Simulation summary

With phonons alone in PBEsol, at 300 K, we obtain for B11 AgZr a mean free path of electrons at 300 K of 9.3 nm. With an independent-particle absorption spectrum (r2SCAN+rVV10, shifted to HSE06's gap), we obtain for Cs2Mg3Te4 (space group Ibam) a theoretical height of the onset of absorption above the band gap of 0.40 eV, a birefringence at 589 nm of 0.004 and a refractive index at 589 nm of 2.30. With isotropic Eliashberg theory in r2SCAN, we obtain for Rh7Sc4As6 (space group Im-3m) a superconducting temperature by isotropic Eliashberg theory in r2SCAN of 0.7 K. Calculations on Co15Fe2La2 (space group R-3m) with r2SCAN+DMFT at 600 K with a fixed double counting yield a resistivity's change with a tenth of the assumed scattering rate of 11 %, a paramagnet's power factor at 600 K by DMFT of 0.0 μW/(cm K²) and a paramagnet's electronic thermal conductivity at 600 K by DMFT of 17.6 W/(m K). Calculations on a (012) slab of P (space group P-1) with r2SCAN+rVV10 yield an ionization potential of 6.29 eV. Calculations on CdCa2SeS2 (space group Cmcm) with DD-RSH-CAM with spin-orbit coupling yield a theoretical band gap of 3.44 eV. Calculations on GaTi2C MAX phase (space group P63/mmc) with isotropic Eliashberg theory in r2SCAN yield a superconducting temperature by isotropic Eliashberg theory of 0.0 K. Calculations on ordered Mg0.5Zn0.5SiP2 (space group I-4) with HSEsol (remark: without LO-TO splitting) yield a highest zone-center phonon frequency of 501 cm⁻¹. With r²SCAN, we obtain for Ti3AuO (space group Pm-3m) a density of 8.50 g/cm³, an energy above competing phases of -37 meV/atom, a cohesive energy of 5.48 eV/atom and a states at Fermi level of 0.65 per eV per atom. Calculations on MgLa3O (space group Pm-3m) with r²SCAN yield a width of the hyperbolic range of photon energy of 0.00 eV, a chroma C* of 7, a lightness L* of 85.5, a redness a* of -2, a yellowness b* of 6 and a least plasma energy over polarisations of 4.38 eV. With r2SCAN with independent particles and HSE06's gap, at long wavelengths, we obtain for wurtzite GaN (space group P63mc) a long-wave birefringence by independent particles of 0.024 and a long-wave refractive index by independent particles of 2.22. As measured, it has a refractive index of 2.4 (hexagonal). With Boltzmann equation in the hybrid HSE06, we obtain for Cu2BaO2 (space group I41/amd) (temperature: 300) a mean lattice thermal conductivity at 300 K by the Boltzmann equation in HSE06 of 2.46 W/(m K), a lattice thermal conductivity in its worst direction at 300 K by the Boltzmann equation in HSE06 of 1.81 W/(m K), a ratio of the best direction's lattice thermal conductivity to the worst's at 300 K by the Boltzmann equation in HSE06 of 1.54, a mean width of the phonons, as a share of their frequency, at 300 K by the Boltzmann equation in HSE06 of 4.96 % and a share of the lattice thermal conductivity that is tunnelling between modes at 300 K by the Boltzmann equation in HSE06 of 13.10 %. Calculations on WTiO4 (space group I41/amd) with r2SCAN+U yield a theoretical band gap of 1.31 eV. With r²SCAN, we obtain for Pd2Sc5 (space group Cccm) a density of 4.99 g/cm³, an energy above competing phases of 40 meV/atom, a cohesive energy of 4.58 eV/atom and a states at Fermi level of 0.79 per eV per atom. Calculations on alpha-MnAs with r²SCAN yield a shear modulus of 44 GPa and a Young's modulus of 110 GPa. Calculations on Y9Al5S21 (space group R3) with r²SCAN yield an electronic permittivity of 6.20, a lowest optical vibration at Γ of 61 cm⁻¹, a highest vibration at Γ, with the longitudinal shift of 508 cm⁻¹ and a mean frequency of the polar vibrations of 173 cm⁻¹.